Calculated properties

At the SevenNet-l3i5 (machine-learned potential) level, M-YTaO4 (space group C2/c) shows a relative energy E_rel (reference: P2/c structure) of 3.18 meV atom⁻¹.